According to LDA, the (100) surface plane of molybdenum diarsenide (space group C2/m) (11.8 Å thick film) has an electronic DOS in a window of about ±0.2 eV centered on the Fermi energy of 0.578 states/eV per atom.
According to PBE, the (112̄0) surface plane of CGeSi₆ (space group P3m1) (5.5 Å thick film) has a mean distance to the closest neighbouring atom of 2.186 Å, a film thickness (nucleus to nucleus) of 4.547 Å and a smallest interatomic separation of 1.691 Å.
At the PBE level, the (10-10) surface of RhCo (space group R-3m) (5.3 Å film) shows an electron work function of 4.64 eV.
According to r2SCAN, ordered PbS₀.₅Te₀.₅ (space group Cm) has a cell volume per atom of 30.8 Å³ per atom.
According to PBE, orthorhombic platinum silicide has an electronic DOS in a window of about ±0.2 eV centered on the Fermi energy of 0.233 states/eV per atom.
At the PBE+rVV10L level, the (100) surface of TaNbO5 (space group Pmn21) (5.8 Å film) shows an ionization potential of 6.20 eV.
At the PBE level, a neutral vacancy on the S sublattice (site 2 of 5) in ordered WS₁.₂₅Se₀.₇₅ (space group Pm) (24-atom supercell, referenced to the pure elements) (remark: doubtful: it includes the strain energy of another functional's geometry) shows a defect formation enthalpy ΔH_f of 3.16 eV.
At the rSCAN level, a neutral vacancy on the S sublattice (site 2 of 3) in ordered K₁.₅Na₁.₅BS₃ (space group P1̄) (supercell of 28 atoms) shows a calculated largest gap near E_F of 1.464 eV and a calculated energy gap between occupied and unoccupied states of 1.137 eV.
According to r2SCAN, Nb substituting for Ta (site 2 of 2) in Ta₃TiC₄ (space group Pmmm) (1-in-12 replacement) has a ΔE_sub of 0.11 eV.
According to revPBE, the (112̄0) surface plane of AgNi (space group P6̄m2) (9.6 Å thick film) has an electronic DOS in a window of about ±0.2 eV centered on the Fermi energy of 1.155 states/eV per atom, a spin polarisation in the vicinity of the Fermi level of -63.00 % and a maximum atom-resolved spin moment of 0.519 μ_B.
At the PBE level, platinum diantimonide (space group P3̄m1) shows a cell parameter a of 4.029 Å, a c-axis lattice parameter of 5.261 Å, a density of 9.850 g cm⁻³, a mean distance to the closest neighbouring atom of 2.705 Å and a smallest interatomic separation of 2.705 Å. Measurements on PtSb2 (Pa-3) find a density of 10.964 g/cm³ (300 K).
According to rev-vdW-DF2, a 2D slab of ordered Hf₀.₅Ti₀.₅SeTe (space group Pm) (1-layer slab) has an energy of cleavage of 0.35 J/m2.
At the r2SCAN level, the (010) surface plane of iron arsenic sulfide (space group P2₁/c) (5.6 Å thick film) (remark: doubtful) shows an E_vac − E_CBM of 4.71 eV.
According to PBEsol, the (112̄0) surface plane of rhombohedral sodium niobate (space group R3c) (11.0 Å thick film) has an E_vac − E_CBM of 3.93 eV.
According to EAM (force field), the (101̄0) surface plane of hcp nickel (space group P6₃/mmc) (10.8 Å thick film) has a surface formation energy of 1.86 J/m2. As measured, Ni (Fm-3m) has a mean surface energy of 1.86 J/m² (in ultra high vacuum or helium).
At the PBEsol level, the (110) surface plane of face-centered cubic titanium (5.7 Å thick film) shows a surface formation energy of 2.11 J/m2. Experimentally, Ti (P63/mmc) has a mean surface energy of 1.7 J/m².
According to PBE+D3(BJ), a 2D slab of Bi₃SbTe₆ (space group Pm) (1-layer slab) has an enthalpy of formation of -0.11 eV per atom.
According to HSE06@PBE, the (112̄0) surface plane of AlGaInAs₃ (space group P3m1) (4.2 Å thick film) has an E_vac − E_CBM of 3.34 eV.
According to PBE, the (11-20) surface of InAlO3 (space group R3m) (6.6 Å film) has a mean distance to the closest neighbouring atom of 1.892 Å, a film thickness (nucleus to nucleus) of 6.374 Å and a smallest interatomic separation of 1.730 Å.
At the PBE level, the (100) surface plane of PdNiGe₂ (space group Pmn2₁) (7.1 Å thick film) shows an electronic DOS in a window of about ±0.2 eV centered on the Fermi energy of 0.445 states/eV per atom.
At the PBE level, the (001) surface plane of ordered Ge₀.₅Si₀.₅O₂ (space group P2₁) (14.1 Å thick film) shows an ionization potential of 8.07 eV.
According to r2SCAN, ScInO3 (space group Pna21) has a density of 5.797 g cm⁻³, a mean distance to the closest neighbouring atom of 2.094 Å, a cell parameter a of 5.555 Å, a lattice parameter b of 5.432 Å, a c-axis lattice parameter of 7.890 Å and an average distance between In and its 6 nearest neighbours of 2.209 Å.
At the MACE-MPA-0+D3(BJ) (machine-learned potential) level, the (0001) surface plane of A-type gadolinium oxide (17.5 Å thick film) shows a surface formation energy of 1.15 J/m2.
At the PBEsol level, GaAlInSbAs₂ (space group C2) (remark: doubtful: the gap is so narrow that the bands may be crossed or inverted) shows a calculated band gap of 0.13 eV.